We ran r²SCAN on MgAl4O7 (C2/c, No. 15) and found that its effective electron mass at 7° to the a direction is 0.41 m0, its m_e* (7° from c*) is 0.42 m0 and its m_e*[010] is 0.42 m0.

When orthorhombic BeSiN2 (Pna21) is calculated with r²SCAN, the c-axis electron effective mass is 0.36 m0, the electron effective mass along a is 0.58 m0 and the m_e*[010] is 0.60 m0.

We ran r²SCAN on SrVO3Cl (Pnma, No. 62) and found that its m_e*[010] is 1.7 m0, its electron effective mass along a is 6.7 m0 and its c-axis electron effective mass is 10 m0.

When Rb2SmTmS4 (P2/m, No. 10) is calculated with r²SCAN+rVV10, the m_e*[010] is 0.47 m0, the electron effective mass m* along a direction tilted 8° from the reciprocal axis a* is 0.55 m0 and the effective electron mass at 8° to the c direction is 0.71 m0.

We ran r²SCAN+U on BaEr2CoO5 (Pnma, No. 62) and found that its c-axis electron effective mass is 5.2 m0, its electron effective mass along a is 6.3 m0 and its m_e*[010] is 6.4 m0.

When PrNdPm2N4 (P2/m, No. 10) is calculated with r²SCAN, the electron m* at 2° relative to [10−1] is 0.13 m0 and the conduction-band effective mass normal to that direction is 0.12 m0.

When ordered Rb0.5K1.5NaBi (P3m1, No. 156) is calculated with r²SCAN+rVV10, the electron mass m* in the basal (ab) plane is 0.10 m0 and the c-axis electron effective mass is 0.14 m0.

When Rb2Pt3Se4 (Fmmm, No. 69) is calculated with r²SCAN+rVV10, the electron effective mass along a is 0.43 m0, the c-axis electron effective mass is 0.73 m0 and the m_e*[010] is 1.9 m0.

We ran r²SCAN+U on NiFeGaO4 (P4122, No. 91) and found that its electron mass m* in the basal (ab) plane is 9.3 m0 and its c-axis electron effective mass is 5.3 m0.

When thorium titanate (C2/c, No. 15) is calculated with r²SCAN, the effective electron mass at 17° to the c direction is 2.8 m0, the electron effective mass m* along a direction tilted 17° from the reciprocal axis a* is 8.2 m0 and the m_e*[010] is 9.1 m0.

When GaCr5S8 (Cm, No. 8) is calculated with r²SCAN, the effective electron mass at 3° to the c direction is 1.5 m0, the m_e*[010] is 1.6 m0 and the electron effective mass m* along a direction tilted 3° from the reciprocal axis a* is 6.1 m0.

We ran r²SCAN+U on Na6Ni3MnSb2O12 (P2) and found that its m_e* (5° from c*) is 0.43 m0 and its conduction-band effective mass normal to that direction is 0.39 m0.